Relaxed structures from a DFT study of CO2 adsorbed on θ-TaN(0001), with a full layer of NH in the places of the next N

They can include metastable forms and reference structures, such as a clean host or a free molecule. Learned potentials proposed many of the starting structures, and made any amorphous part.

A slab (CH12N48O2Ta48), relaxed in r2SCAN+rVV10 with the first 36 atoms held:
111
Lattice="10.1499 0 0 -5.0749 8.79 0 0 0 28" pbc="T T F"
Ta 0 0 5
Ta 5.075 0 5
Ta 2.537 1.465 5
Ta 7.612 1.465 5
Ta 0 2.93 5
Ta 5.075 2.93 5
Ta -2.537 4.395 5
Ta 2.537 4.395 5
Ta 0 5.86 5
Ta 5.075 5.86 5
Ta -2.537 7.325 5
Ta 2.537 7.325 5
N 3.383 0 6.44
N 8.458 0 6.44
N 0.846 1.465 6.44
N 5.921 1.465 6.44
N -1.692 2.93 6.44
N 3.383 2.93 6.44
N 0.846 4.395 6.44
N 5.921 4.395 6.44
N -1.692 5.86 6.44
N 3.383 5.86 6.44
N -4.229 7.325 6.44
N 0.846 7.325 6.44
Ta 0 0 7.88
Ta 5.075 0 7.88
Ta 2.537 1.465 7.88
Ta 7.612 1.465 7.88
Ta 0 2.93 7.88
Ta 5.075 2.93 7.88
Ta -2.537 4.395 7.88
Ta 2.537 4.395 7.88
Ta 0 5.86 7.88
Ta 5.075 5.86 7.88
Ta -2.537 7.325 7.88
Ta 2.537 7.325 7.88
N 3.383 0 9.313
N 8.458 -0.001 9.313
N 0.845 1.465 9.313
N 5.92 1.464 9.313
N -1.692 2.929 9.313
N 3.383 2.929 9.313
N 0.845 4.394 9.313
N 5.921 4.394 9.313
N -1.692 5.86 9.313
N 3.383 5.859 9.313
N -4.229 7.324 9.312
N 0.845 7.324 9.313
Ta 2.536 1.464 10.77
Ta 7.612 1.464 10.77
Ta -0.001 2.929 10.771
Ta 5.075 2.928 10.77
Ta 2.536 4.393 10.77
Ta 7.612 4.393 10.77
Ta -0.001 5.858 10.769
Ta 5.074 5.858 10.77
Ta -2.539 7.324 10.77
Ta 2.536 7.323 10.77
Ta -0.001 8.789 10.77
Ta 5.074 8.789 10.769
N 3.382 0 12.175
N 0.845 1.464 12.176
N 5.921 1.464 12.175
N -1.69 2.929 12.177
N 3.384 2.929 12.175
N 0.845 4.395 12.175
N 5.921 4.394 12.175
N -1.694 5.86 12.175
N 3.383 5.859 12.174
N 0.845 7.325 12.174
N 5.92 7.323 12.174
N 3.382 8.788 12.174
Ta 2.536 1.465 13.64
Ta 7.614 1.463 13.637
Ta 0.001 2.929 13.645
Ta 5.076 2.927 13.637
Ta 2.537 4.391 13.635
Ta 7.613 4.392 13.639
Ta -0.005 5.86 13.634
Ta 5.073 5.856 13.637
Ta -2.541 7.324 13.638
Ta 2.535 7.321 13.638
Ta -0.002 8.789 13.638
Ta 5.072 8.786 13.632
N 3.383 0 14.873
N 8.46 0 14.87
N 0.846 1.459 14.872
N 5.922 1.465 14.871
N -1.692 2.929 14.874
N 3.387 2.932 14.869
N 0.847 4.404 14.871
N 5.921 4.395 14.871
N -1.692 5.863 14.871
N 3.382 5.86 14.871
N 0.846 7.325 14.871
N 5.919 7.326 14.87
H 3.393 0.003 15.885
H 8.464 0.009 15.882
H 0.815 1.384 15.879
H 5.929 1.474 15.883
H 8.459 2.922 15.885
H 3.39 2.955 15.88
H 5.921 4.399 15.883
H 0.875 4.492 15.877
H -1.69 5.87 15.883
H 3.386 5.859 15.883
H 0.853 7.337 15.883
H 5.916 7.327 15.882
C 0.919 2.949 17.94
O 1.98 3.419 17.942
O -0.143 2.479 17.956

A slab (CH12N48O2Ta48), relaxed in r2SCAN+rVV10 with the first 36 atoms held:
111
Lattice="10.1499 0 0 -5.0749 8.79 0 0 0 28" pbc="T T F"
Ta 0 0 5
Ta 5.075 0 5
Ta 2.537 1.465 5
Ta 7.612 1.465 5
Ta 0 2.93 5
Ta 5.075 2.93 5
Ta -2.537 4.395 5
Ta 2.537 4.395 5
Ta 0 5.86 5
Ta 5.075 5.86 5
Ta -2.537 7.325 5
Ta 2.537 7.325 5
N 3.383 0 6.44
N 8.458 0 6.44
N 0.846 1.465 6.44
N 5.921 1.465 6.44
N -1.692 2.93 6.44
N 3.383 2.93 6.44
N 0.846 4.395 6.44
N 5.921 4.395 6.44
N -1.692 5.86 6.44
N 3.383 5.86 6.44
N -4.229 7.325 6.44
N 0.846 7.325 6.44
Ta 0 0 7.88
Ta 5.075 0 7.88
Ta 2.537 1.465 7.88
Ta 7.612 1.465 7.88
Ta 0 2.93 7.88
Ta 5.075 2.93 7.88
Ta -2.537 4.395 7.88
Ta 2.537 4.395 7.88
Ta 0 5.86 7.88
Ta 5.075 5.86 7.88
Ta -2.537 7.325 7.88
Ta 2.537 7.325 7.88
N 3.383 0 9.313
N 8.458 0 9.314
N 0.846 1.464 9.315
N 5.921 1.465 9.315
N -1.692 2.929 9.313
N 3.383 2.929 9.314
N 0.846 4.393 9.312
N 5.92 4.394 9.313
N -1.693 5.859 9.31
N 3.382 5.86 9.313
N -4.23 7.325 9.313
N 0.846 7.326 9.312
Ta 5.074 0 10.77
Ta 10.149 0 10.773
Ta 2.536 1.465 10.773
Ta 7.611 1.463 10.773
Ta -0.001 2.928 10.77
Ta 5.074 2.927 10.772
Ta 2.538 4.393 10.771
Ta 7.611 4.393 10.767
Ta -0.001 5.859 10.762
Ta 5.073 5.859 10.767
Ta -2.539 7.325 10.767
Ta 2.538 7.324 10.771
N 0.845 1.466 12.178
N 5.921 1.463 12.178
N -1.694 2.933 12.179
N 3.383 2.929 12.181
N 0.843 4.399 12.17
N 5.925 4.394 12.175
N -1.695 5.859 12.168
N 3.381 5.859 12.175
N -4.224 7.324 12.177
N 0.843 7.319 12.17
N -1.695 8.784 12.179
N 3.382 8.788 12.181
Ta 2.539 1.455 13.644
Ta 7.614 1.47 13.645
Ta 0.001 2.933 13.643
Ta 5.081 2.932 13.647
Ta 2.525 4.394 13.644
Ta 7.607 4.389 13.63
Ta -0.001 5.859 13.61
Ta 5.077 5.858 13.631
Ta -2.543 7.327 13.63
Ta 2.525 7.322 13.643
Ta -5.068 8.784 13.647
Ta 0.001 8.784 13.644
N 0.834 7.318 14.849
N 8.461 0.001 14.869
N 0.847 1.463 14.871
N 5.922 1.468 14.871
N -1.691 2.949 14.874
N 3.386 2.932 14.869
N 0.834 4.404 14.85
N 5.926 4.405 14.857
N 3.379 5.861 14.864
N -4.224 7.316 14.857
N -1.69 8.773 14.874
O -1.676 5.86 14.964
H 0.688 4.602 15.843
H 0.684 7.125 15.843
H 0.842 1.481 15.883
H 5.918 1.466 15.883
H -1.688 2.99 15.886
H 3.385 2.96 15.88
H 6.034 4.537 15.859
H 3.397 5.868 15.876
H -4.122 7.193 15.861
H -1.686 8.744 15.887
H 3.381 8.773 15.881
C -1.732 5.861 16.513
O -2.874 5.847 16.948
N -0.532 5.876 16.994
H -0.621 5.871 18.007

A slab (CH12N48O2Ta48), relaxed in rev-vdW-DF2 with the first 36 atoms held:
111
Lattice="10.1844 0 0 -5.0922 8.8199 0 0 0 28.0952" pbc="T T F"
Ta 0 0 5.017
Ta 5.092 0 5.017
Ta 2.546 1.47 5.017
Ta 7.638 1.47 5.017
Ta 0 2.94 5.017
Ta 5.092 2.94 5.017
Ta -2.546 4.41 5.017
Ta 2.546 4.41 5.017
Ta 0 5.88 5.017
Ta 5.092 5.88 5.017
Ta -2.546 7.35 5.017
Ta 2.546 7.35 5.017
N 3.394 0 6.462
N 8.487 0 6.462
N 0.849 1.47 6.462
N 5.941 1.47 6.462
N -1.698 2.94 6.462
N 3.395 2.94 6.462
N 0.849 4.41 6.462
N 5.941 4.41 6.462
N -1.698 5.88 6.462
N 3.394 5.88 6.462
N -4.243 7.35 6.462
N 0.849 7.35 6.462
Ta 0 0 7.907
Ta 5.092 0 7.907
Ta 2.546 1.47 7.907
Ta 7.638 1.47 7.907
Ta 0 2.94 7.907
Ta 5.092 2.94 7.907
Ta -2.546 4.41 7.907
Ta 2.546 4.41 7.907
Ta 0 5.88 7.907
Ta 5.092 5.88 7.907
Ta -2.546 7.35 7.907
Ta 2.546 7.35 7.907
N 3.395 0 9.345
N 8.487 0 9.345
N 0.849 1.47 9.345
N 5.941 1.47 9.345
N -1.698 2.94 9.345
N 3.394 2.94 9.345
N 0.849 4.41 9.345
N 5.941 4.41 9.345
N -1.698 5.88 9.345
N 3.395 5.88 9.345
N -4.243 7.35 9.345
N 0.849 7.35 9.345
Ta 0 -0.001 10.806
Ta 2.545 1.469 10.806
Ta 7.638 1.47 10.806
Ta -0.001 2.94 10.806
Ta 5.091 2.939 10.806
Ta -2.547 4.41 10.807
Ta 2.546 4.409 10.806
Ta 0 5.879 10.806
Ta 5.092 5.879 10.807
Ta -2.547 7.349 10.807
Ta 2.546 7.349 10.806
Ta -0.001 8.819 10.806
N 8.487 0.001 12.215
N 0.848 1.471 12.215
N 5.941 1.469 12.215
N -1.698 2.941 12.216
N 3.394 2.94 12.215
N 0.85 4.41 12.215
N 5.94 4.409 12.216
N -1.697 5.88 12.216
N 3.396 5.88 12.216
N -4.244 7.35 12.216
N 0.85 7.35 12.215
N -1.698 8.819 12.217
Ta -0.001 0.001 13.679
Ta 2.545 1.468 13.682
Ta 7.638 1.47 13.683
Ta -0.001 2.941 13.682
Ta 5.09 2.937 13.679
Ta 2.547 4.409 13.683
Ta 7.637 4.41 13.684
Ta 0.001 5.88 13.678
Ta 5.093 5.879 13.683
Ta -2.547 7.348 13.687
Ta 2.547 7.349 13.682
Ta -0.001 8.818 13.683
N 3.396 0.002 14.925
N 8.489 0.002 14.921
N 0.849 1.472 14.921
N 5.941 1.471 14.922
N -1.697 2.942 14.924
N 3.396 2.941 14.922
N 0.849 4.412 14.921
N 5.939 4.407 14.922
N -1.692 5.88 14.921
N 3.396 5.882 14.924
N -4.246 7.355 14.921
N 0.85 7.351 14.921
H 3.403 0.014 15.946
H 8.494 0.005 15.943
H 0.847 1.477 15.943
H 5.946 1.474 15.944
H 3.395 2.946 15.944
H -1.691 2.952 15.945
H 0.85 4.418 15.943
H 5.916 4.371 15.943
H -1.643 5.862 15.94
H 3.402 5.891 15.945
H 0.856 7.352 15.943
H 5.9 7.384 15.94
O -2.435 5.136 18.188
C 6.742 5.73 18.181
O 5.736 6.326 18.186

A slab (CH12N48O2Ta48), relaxed in vdW-DF2 with the first 36 atoms held:
111
Lattice="10.427 0 0 -5.2135 9.03 0 0 0 28.7644" pbc="T T F"
Ta 0 0 5.137
Ta 5.214 0 5.137
Ta 2.606 1.505 5.137
Ta 7.82 1.505 5.137
Ta 0 3.01 5.137
Ta 5.214 3.01 5.137
Ta -2.606 4.515 5.137
Ta 2.606 4.515 5.137
Ta 0 6.02 5.137
Ta 5.213 6.02 5.137
Ta -2.606 7.525 5.137
Ta 2.606 7.525 5.137
N 3.475 0 6.616
N 8.689 0 6.616
N 0.869 1.505 6.616
N 6.083 1.505 6.616
N -1.738 3.01 6.616
N 3.475 3.01 6.616
N 0.869 4.515 6.616
N 6.083 4.515 6.616
N -1.738 6.02 6.616
N 3.475 6.02 6.616
N -4.345 7.525 6.616
N 0.869 7.525 6.616
Ta 0 0 8.095
Ta 5.214 0 8.095
Ta 2.606 1.505 8.095
Ta 7.82 1.505 8.095
Ta 0 3.01 8.095
Ta 5.214 3.01 8.095
Ta -2.606 4.515 8.095
Ta 2.606 4.515 8.095
Ta 0 6.02 8.095
Ta 5.213 6.02 8.095
Ta -2.606 7.525 8.095
Ta 2.606 7.525 8.095
N 3.475 -0.001 9.566
N 8.689 0 9.566
N 0.869 1.505 9.566
N 6.082 1.504 9.566
N -1.738 3.01 9.566
N 3.475 3.009 9.566
N 0.869 4.514 9.566
N 6.082 4.514 9.566
N -1.738 6.02 9.566
N 3.476 6.019 9.566
N -4.345 7.525 9.566
N 0.869 7.525 9.566
Ta 0 -0.001 11.065
Ta 2.606 1.504 11.065
Ta 7.82 1.504 11.065
Ta 0 3.009 11.065
Ta 5.213 3.009 11.064
Ta -2.607 4.514 11.065
Ta 2.607 4.514 11.065
Ta 0 6.019 11.064
Ta 5.214 6.019 11.065
Ta -2.607 7.524 11.066
Ta 2.607 7.524 11.065
Ta -0.001 9.029 11.065
N 8.689 0 12.506
N 0.869 1.505 12.506
N 6.082 1.503 12.506
N -1.738 3.01 12.507
N 3.475 3.009 12.506
N 0.869 4.514 12.506
N 6.082 4.513 12.506
N -1.737 6.02 12.507
N 3.476 6.019 12.507
N -4.345 7.525 12.507
N 0.87 7.525 12.505
N -1.738 9.028 12.507
Ta 0 0 14.008
Ta 2.606 1.503 14.011
Ta 7.82 1.505 14.012
Ta -0.001 3.01 14.011
Ta 5.212 3.006 14.007
Ta 2.608 4.514 14.011
Ta 7.819 4.515 14.012
Ta 0.002 6.019 14.006
Ta 5.215 6.019 14.011
Ta -2.608 7.522 14.015
Ta 2.609 7.524 14.011
Ta -0.001 9.028 14.011
N 3.477 0.001 15.263
N 8.691 0.001 15.26
N 0.869 1.507 15.26
N 6.082 1.506 15.26
N -1.737 3.012 15.262
N 3.477 3.01 15.26
N 0.87 4.517 15.259
N 6.08 4.511 15.26
N -1.731 6.02 15.259
N 3.478 6.021 15.261
N -4.347 7.529 15.26
N 0.871 7.525 15.259
H 3.481 0.011 16.28
H 8.695 0.003 16.277
H 0.867 1.51 16.277
H 6.085 1.506 16.277
H -1.732 3.022 16.28
H 3.476 3.014 16.277
H 0.869 4.521 16.276
H 6.045 4.48 16.275
H -1.677 6.004 16.273
H 3.484 6.027 16.278
H 0.875 7.525 16.276
H 6.051 7.543 16.276
O -2.433 5.04 18.498
C 7.003 5.665 18.494
O 6.013 6.292 18.499
